First-principles data

According to harmonic transition-state theory on rev-vdW-DF2, the reaction AlH2(CH3)* → AlH(CH3)* + H* on Al-terminated θ-CuAl2(001) (remark: this method missed its lab check on barriers) has a lg(k_fwd/s⁻¹) at 200 °C of 9.6, a lg(k_fwd/s⁻¹) at 300 °C of 10.2, a lg(k_fwd/s⁻¹) at 400 °C of 10.7, a log10 of the reverse reaction rate per site in s⁻¹ at unit coverages and 300 °C of 11.7 and a log10 of the reactive sticking coefficient at 300 °C of 0.0. At the CCSD(T)//ωB97X-D3(BJ) level, the dissociative (e,2e) reaction of gas-phase PF2Br leading to neutral PFBr and the F⁺ ion (remark: not checked against measurements) shows a 0 K thermochemical threshold energy of 22.57 eV. According to HSE06, the nickel interstitial in arsenic triselenide (As2Se3) (space group C2/m) (remark: a lower state may be missing; less sure for a partly filled d or f shell; this method missed its lab check) has a (+1/+2) level relative to the valence band maximum of 0.40 eV, a (+1/+2) level's depth below the conduction band minimum of 0.62 eV, a (0/+1) level relative to the valence band maximum of 0.86 eV and a (0/+1) level's depth below the conduction band minimum of 0.16 eV. At the r2SCAN-D4//ωB97X-D3(BJ) level, the gas-phase dissociative electron attachment e⁻ + SH(OMe) → S(OMe) + H⁻ (remark: not checked against measurements) shows a 0 K thermochemical threshold energy of 2.46 eV. According to ωB97M-V/C-PCM//B3LYP-D4, the aqueous cleavage of the Sn-O bond of Sn(OH)3-OIn(OH)2(H2O) (a cluster model of an oxide of In, Ga, Zn or Sn, such as IGZO or ITO) by F⁻ (3 additional explicit waters, etchant concentration 1 mol/L, via initial coordination of the entering group to the metal) (remark: this method missed its lab check; the metal has fewer neighbors than in many solids, so may react far more easily than its film; the metal may hold too few waters; ωB97M-V's barriers on metals are below measured ones; forms with a further bridge, which can be much lower, were left out) has a Gibbs free energy barrier at 25 °C (largest rise from the reactants or any preceding minimum) of 46.5 kJ mol⁻¹ and a log10 k (Eyring, per bond, k in s⁻¹, 25 °C, 1 M etchant) of 4.7. According to r2SCAN+rVV10, the band of the scissor of NH2 bonded to Ga (6 modes per cell) on GaN(10-10), with one NH2 on each top Ga and one H on each top N (1.0 nm² cell) has an intensity-weighted mean harmonic frequency of 1554 cm⁻¹ and an ω_harm (D in place of H) of 1143 cm⁻¹. According to DD-r2SCAN, a manganese-on-silicon substitution in β-silicon nitride (total magnetic moment 3 μB for q = 0 and 4 μB for q = -1) has a (−1/0) level relative to the valence band maximum of 1.78 eV and a (−1/0) level's depth below the conduction band minimum of 5.18 eV. At the HSE06 on r2SCAN geometries level, an O atom (bonded to 1 In, 1 Ga and 1 Zn at 1.82 to 2.11 Å) in amorphous InGaZnO4 (defect-free, quenched sample 7) (remark: such values missed their lab check; a learned potential made the glass) shows a nuclear quadrupole coupling constant C_Q of ¹⁷O of 3.66 MHz. At the harmonic transition-state theory on rev-vdW-DF2 level, the reaction N2* → 2 N* on Ir(111) precovered with 7.8 NH per nm² (1.03 nm² cell) (remark: this method missed its lab check on clean surfaces' barriers; the layer rearranges into a higher form than its reference, and a lower one may exist) shows a lg(k_fwd/s⁻¹) at 200 °C of -24.6, a lg(k_fwd/s⁻¹) at 300 °C of -18.2, a lg(k_fwd/s⁻¹) at 400 °C of -13.7, a log10 of the reverse reaction rate per site in s⁻¹ at unit coverages and 300 °C of -2.7 and a common logarithm of the reaction probability per surface collision from the gas phase at 300 °C, layer blocking not included of -30.4. According to RPBE//rev-vdW-DF2, the reaction Mo(Cp)* + H* → Mo* + CpH* on Mo/Si-terminated tetragonal MoSi2(110) (remark: the saddle has no imaginary mode on a rigid slab; the saddle is only one stage's, and another may be higher; DFT didn't follow the whole path) has an activation barrier from reactants adsorbed at infinite separation of 2.42 eV. At the harmonic transition-state theory on rev-vdW-DF2 level, breakdown of SiH2CH3 already adsorbed on Co/Si-terminated CoSi2(110) into CH3* and SiH2* (remark: this method missed its lab check on barriers) shows a lg(k_fwd/s⁻¹) at 200 °C of 0.5, a lg(k_fwd/s⁻¹) at 300 °C of 2.6, a lg(k_fwd/s⁻¹) at 400 °C of 4.1 and a log10 of the reverse reaction rate per site in s⁻¹ at unit coverages and 300 °C of 5.4. According to optB88-vdW//r2SCAN+rVV10, Mo(CO)6 adsorbed on a full inhibitor layer of butylphosphonic acid (bound by BuPO3H2 + OH* → PC4H10O3* + H2O; 5.4 per nm²) on amorphous Al2O3 surface bearing 7.2 OH groups per nm² (1.11 nm² supercell) (remark: not checked against measurements; one patch of a glass that a learned potential made; the reference layer relaxed to a lower form; the slab has a lower form) has an E_ads of the molecule (negative = bound) of -0.64 eV.